Calculated properties

Lu₅Pb₃ (P6₃/mcm, #193) | r2SCAN+rVV10 | density 11.68 g/cm³ | energy above competing phases -79 meV/atom | cohesive energy 4.63 eV/atom | states at Fermi level 0.49 per eV per atom
TiIr (P4/mmm, #123) | PBEsol | density 13.65 g/cm³ | states at Fermi level 1.04 per eV per atom